An O atom (bonded to 2 In, 1 Ga and 1 Zn; 2.73 Å from the defect) at an O vacancy holding two H (charge 0; as two H on metals; the missing O was bonded to 2 In and 1 Ga; nearest metals Ga at 1.9 Å, In at 2.0 Å, In at 2.5 Å, Zn at 3.1 Å and Ga at 3.4 Å) in a-InGaZnO4 (cooling rate 3 K/ps) was studied in r²SCAN (remark: not checked against measurements; a learned potential made the glass; with the core hole its sign may differ), where its initial-state contribution to the O 1s binding energy shift from the average over O atoms in the defect-free film equals 0.06 eV and its initial-state O 1s core-level binding energy shift relative to the same atom in the defect-free structure equals -0.01 eV.